Simulation summary

Crystal; Symmetry; Functional; Density of states within about 0.4 eV of the Fermi level [states/eV per atom]
Ta3V2CN4; P-6m2, hexagonal; rMS-RPBEl; 0.404
LaCoGa6; P4/mmm; r2SCAN; 0.395